Relaxed structures from a DFT study of the aqueous cleavage of the Si-O bond of SiF3-OSi(OH)3 (a cluster model of SiO2) by HF2⁻; 6 further explicit waters

They can include metastable forms and fragments. Learned potentials proposed many of the starting structures.

The reactants' complex (5 F, 16 H, 10 O and 2 Si atoms, charge -1, singlet), relaxed in B3LYP-D4 in a continuum of water:
33
pbc="F F F"
O 2 -0.012 -1.313
Si 0.551 -0.724 -1.532
O 0.779 -2.303 -1.836
O -0.324 -0.094 -2.737
O -0.299 -0.542 -0.114
Si -1.176 -1.202 1.021
F -2.44 -0.344 1.443
F -1.798 -2.575 0.496
F -0.372 -1.615 2.322
F 1.968 1.004 2.374
F -0.309 1.186 2.282
O 1.892 -3.478 0.323
O -4.141 0.086 -1.123
O 3.073 -1.127 1.088
O 2.075 2.307 -0.054
O -2.068 1.722 -1.993
O -0.683 2.771 0.158
H 2.032 0.908 -0.907
H 1.197 -2.827 -1.099
H -0.996 0.619 -2.502
H 0.799 1.087 2.345
H 1.252 -3.843 0.952
H 2.286 -2.688 0.77
H -4.13 0.035 -0.154
H -3.96 -0.822 -1.414
H 2.912 -0.778 0.188
H 2.658 -0.444 1.661
H 1.141 2.616 -0.075
H 2.17 1.929 0.848
H -2.818 1.181 -1.654
H -1.643 2.117 -1.195
H -0.652 2.205 0.967
H -0.972 3.644 0.464

The products' complex (5 F, 16 H, 10 O and 2 Si atoms, charge -1, singlet), relaxed in B3LYP-D4 in a continuum of water:
33
pbc="F F F"
O 0.392 1.909 0.06
Si 1.478 1.927 1.289
O 2.97 1.909 0.619
O 1.33 3.238 2.248
O 1.232 0.677 2.321
Si 1.248 -1.843 -0.577
F 1.017 -1.693 1.115
F 1.427 -1.875 -2.271
F 0.063 -3.025 -0.659
F 2.483 -2.951 -0.362
F 2.322 -0.523 -0.506
O -0.404 -2.588 -4.147
O -2.308 -0.383 1.195
O -0.135 -0.59 -0.77
O -1.789 -0.703 -2.758
O -2.182 2.252 0.498
O -1.181 0.227 3.647
H -0.572 2.121 0.259
H 3.128 1.132 0.052
H 1.402 4.12 1.852
H 1.217 -0.226 1.925
H 0.349 -2.426 -3.54
H -0.077 -2.344 -5.026
H -1.556 -0.639 0.628
H -1.922 -0.279 2.097
H -0.754 -0.629 -1.577
H 0.104 0.361 -0.599
H -1.029 -0.497 4.274
H -1.38 -1.348 -3.39
H -2.356 1.314 0.777
H -2.395 2.793 1.273
H -0.291 0.443 3.289
H -1.832 0.139 -3.237

An intermediate (5 F, 16 H, 10 O and 2 Si atoms, charge -1, singlet), relaxed in B3LYP-D4 in a continuum of water:
33
pbc="F F F"
O -0.706 0.307 -2.069
Si 0.741 -0.224 -1.487
O 1.164 -1.507 -2.431
O 1.847 0.963 -1.719
O 0.582 -0.601 0.066
Si 1.404 -1.508 1.263
F 2.682 -1.862 0.192
F 0.186 -1.086 2.392
F 0.603 -2.965 0.885
F 2.265 -2.26 2.508
F 1.986 2.232 0.584
O -0.392 2.815 0.76
O -1.995 -3.038 0.106
O -1.659 0.806 1.696
O -2.718 -0.513 -0.498
O -1.19 2.962 -1.699
O 2.321 0.076 1.803
H -1.509 -0.017 -1.579
H 1.915 -2.022 -2.096
H 1.974 1.543 -0.927
H 0.621 2.577 0.712
H -0.899 1.996 1.148
H -0.709 2.929 -0.204
H -1.047 -3.005 0.365
H -2.028 -3.641 -0.651
H -0.989 0.137 1.959
H -2.125 0.387 0.933
H -2.525 -1.469 -0.297
H -3.649 -0.471 -0.765
H -0.998 2.028 -1.969
H -0.612 3.515 -2.248
H 3.268 -0.034 1.979
H 2.191 0.949 1.288

An intermediate (5 F, 16 H, 10 O and 2 Si atoms, charge -1, singlet), relaxed in B3LYP-D4 in a continuum of water:
33
pbc="F F F"
O -2.34 0.552 -0.473
Si -0.842 0.486 -1.147
O -1.003 0.131 -2.74
O -0.261 2.033 -1.066
O 0.047 -0.59 -0.363
Si 1.622 -1.235 -0.101
F 2.299 -0.288 -1.373
F 1.021 -2.2 1.193
F 3.173 -1.859 0.208
F 1.343 -2.527 -1.204
F 1.97 0.045 1.038
O -0.418 -2.474 -3.229
O -1.548 -2.597 1.803
O 0.191 1.16 2.499
O -2.07 -0.029 2.223
O -0.306 3.322 1.287
O 2.296 2.331 -1.877
H -2.37 0.405 0.499
H -0.859 -0.819 -2.982
H 2.408 2.466 -2.83
H 0.422 3.964 1.307
H -1.145 -3.082 -3.027
H 0.023 2.088 2.054
H -1.551 -3.184 2.574
H -0.599 -2.498 1.555
H -0.698 0.651 2.436
H 0.869 0.681 1.929
H 0.648 2.204 -1.428
H -2.726 0.134 2.919
H 0.211 -2.566 -2.478
H -0.31 2.944 0.366
H 2.452 1.371 -1.732
H -1.95 -1.02 2.161

An intermediate (5 F, 16 H, 10 O and 2 Si atoms, charge -1, singlet), relaxed in B3LYP-D4 in a continuum of water:
33
pbc="F F F"
O -1.912 -0.163 -2.26
Si -0.93 -0.693 -1.094
O -1.757 -1.068 0.258
O -0.162 -2.028 -1.61
O 0.26 0.453 -0.743
Si 0.182 2.321 -0.317
F 1.832 2.223 -0.057
F -1.467 2.213 -0.581
F 0.112 3.944 0.077
F 0.45 2.659 -1.963
F -0.081 1.866 1.333
O 1.491 0.01 2.57
O -0.077 -2.289 2.22
O 2.428 -0.664 0.064
O -1.017 1.652 -3.991
O -2.521 0.809 1.988
O 1.422 -3.258 0.194
H -1.583 0.475 -2.953
H -2.131 -0.356 0.849
H 0.402 -2.556 -0.989
H -1.727 1.359 1.83
H 1.913 0.328 3.383
H 2.321 -0.439 1.017
H -0.754 -1.933 1.607
H 0.464 -1.502 2.455
H 2.292 -1.635 0.034
H 1.166 0.03 -0.475
H 0.911 -3.065 1.026
H -0.423 2.101 -3.351
H 0.946 0.755 2.238
H -3.269 1.359 1.708
H 1.649 -4.2 0.207
H -0.43 1.29 -4.673

An intermediate (5 F, 16 H, 10 O and 2 Si atoms, charge -1, singlet), relaxed in B3LYP-D4 in a continuum of water:
33
pbc="F F F"
O -1.802 0.714 -0.582
Si -1.43 -0.668 0.208
O -2.789 -1.552 0.387
O -0.253 -1.491 -0.581
O -0.863 -0.298 1.675
Si 0.097 -0.104 2.973
F -0.129 1.174 3.956
F -0.929 -1.028 3.972
F 1.303 -1.158 3.276
F -0.951 1.167 -2.982
F 1.233 0.852 2.083
O 2.352 -0.684 -0.01
O 0.047 2.677 0.293
O 0.934 2.437 -2.138
O -2.952 -2.573 2.886
O -0.156 -1.319 -3.238
O 2.926 0.822 -2.156
H -1.518 0.857 -1.531
H -2.903 -1.998 1.268
H -0.231 -1.499 -1.581
H 0.572 2.161 0.938
H 2.169 -0.08 0.734
H 1.462 -1.044 -0.231
H -0.734 2.108 0.119
H 0.681 2.578 -1.16
H 0.127 1.894 -2.553
H 1.756 1.821 -2.152
H -2.697 -3.505 2.961
H -2.23 -2.076 3.326
H 0.769 -1.337 -3.526
H -0.421 -0.362 -3.267
H 2.778 0.256 -1.347
H 3.78 1.259 -2.019

An intermediate (5 F, 16 H, 10 O and 2 Si atoms, charge -1, singlet), relaxed in B3LYP-D4 in a continuum of water:
33
pbc="F F F"
O -2.739 0.12 -0.852
Si -1.638 1.201 -0.347
O -2.396 2.617 -0.017
O -0.588 1.483 -1.571
O -0.805 0.692 0.947
Si -0.707 0.255 2.521
F 0.327 -0.923 2.979
F -1.626 1.011 3.638
F 0.536 1.39 2.813
F 1.642 -3.093 0.804
F -1.921 -0.936 2.365
O -1.731 -2.233 -1.588
O 0.562 -0.853 -2.456
O 1.613 2.977 -1.103
O 2.334 -1.184 -0.429
O -1.098 -3.185 0.9
O 2.508 1.172 0.858
H -2.415 -0.787 -1.126
H -2.986 2.666 0.75
H 0.197 2.066 -1.404
H 1.855 1.272 1.579
H -0.889 -1.904 -1.971
H -1.481 -2.631 -0.716
H 0.898 -0.831 -3.365
H 0.169 0.036 -2.286
H 1.449 3.884 -0.797
H 2.192 3.072 -1.877
H 1.942 -2.226 0.275
H 1.712 -1.047 -1.19
H -1.396 -2.444 1.463
H -0.117 -3.153 0.931
H 2.24 1.841 0.19
H 2.357 -0.326 0.083

An intermediate (5 F, 16 H, 10 O and 2 Si atoms, charge -1, singlet), relaxed in B3LYP-D4 in a continuum of water:
33
pbc="F F F"
O 0.893 -1.271 -2.464
Si -0.449 -1.83 -1.741
O -0.556 -3.444 -2.004
O -1.82 -1.246 -2.409
O -0.499 -1.466 -0.133
Si 0.526 -1.674 1.182
F 0.465 -3.084 2.03
F -0.685 -1.068 2.209
F 1.729 -2.384 0.202
F 1.859 1.04 -1.883
F -2.18 1.266 -1.626
O -2.659 0.116 0.461
O -2.246 1.801 2.314
O 3.563 0.313 0.005
O 0.362 1.992 1.628
O 0.016 2.279 -0.957
O 1.523 -0.42 1.63
H 1.267 -0.375 -2.234
H 0.208 -3.992 -1.772
H -2.002 -0.287 -2.256
H -2.533 0.666 -0.423
H 4.117 -0.392 -0.362
H -0.874 1.864 -1.241
H -2.367 1.441 3.207
H -2.519 0.768 1.255
H -1.901 -0.53 0.454
H 2.977 0.597 -0.743
H 0.963 2.646 2.016
H -1.269 1.93 2.206
H 0.109 2.198 0.047
H 0.825 1.729 -1.384
H 0.818 1.106 1.709
H 2.338 -0.29 1.08

An intermediate (5 F, 16 H, 10 O and 2 Si atoms, charge -1, singlet), relaxed in B3LYP-D4 in a continuum of water:
33
pbc="F F F"
O -1.735 -1.405 -2.193
Si -0.315 -2.029 -1.7
O 0.976 -1.455 -2.509
O -0.457 -3.628 -2.042
O -0.174 -1.771 -0.094
Si 0.84 -1.682 1.186
F 1.001 -2.978 2.17
F 2.212 -2.177 0.351
F -0.38 -1.113 2.22
F 1.879 0.909 -1.995
F -2.07 1.077 -1.586
O -3.738 1.31 0.422
O -2.044 1.078 2.544
O 3.47 0.629 -0.016
O 0.268 1.985 1.668
O 0.022 2.132 -0.978
O 1.653 -0.178 1.462
H -1.902 -0.445 -1.972
H 1.33 -0.544 -2.306
H 0.327 -4.187 -1.939
H -3.144 1.2 -0.366
H 4.147 -0.036 -0.213
H -0.89 1.662 -1.238
H -1.668 0.18 2.485
H -2.69 1.136 1.793
H -4.379 0.586 0.362
H 2.937 0.745 -0.859
H 0.626 2.741 2.161
H -0.638 1.775 2.051
H 0.124 2.108 0.019
H 0.816 1.607 -1.408
H 1.109 0.661 1.665
H 2.484 0.108 0.854

An intermediate (5 F, 16 H, 10 O and 2 Si atoms, charge -1, singlet), relaxed in B3LYP-D4 in a continuum of water:
33
pbc="F F F"
O -0.598 0.305 2.82
Si 0.245 -0.415 1.599
O -0.66 -1.572 0.88
O 1.596 -1.095 2.18
O 0.553 0.779 0.555
Si 0.705 2.337 0.099
F 2.281 2.504 0.624
F 1.149 2.67 -1.429
F 0.21 3.505 1.12
F -1.376 0.627 -2.246
F 2.754 -0.259 -1.9
O 3.417 -1.643 0.311
O 0.272 -3.138 -1.165
O -1.028 2.362 -0.561
O -2.786 -0.62 -0.376
O 0.624 -0.931 -2.661
O -2.692 1.616 1.406
H -0.906 -0.239 3.561
H -1.498 -1.262 0.417
H 2.31 -1.321 1.518
H 1.756 -0.53 -2.242
H 4.308 -1.357 0.565
H 3.2 -1.121 -0.498
H -0.061 -2.674 -0.36
H -0.447 -3.729 -1.435
H -1.187 1.651 -1.31
H -1.71 2.181 0.145
H -2.326 -0.195 -1.143
H -3.006 0.129 0.213
H 0.429 -1.772 -2.164
H -0.135 -0.3 -2.476
H -2.105 1.261 2.107
H -3.288 2.245 1.842
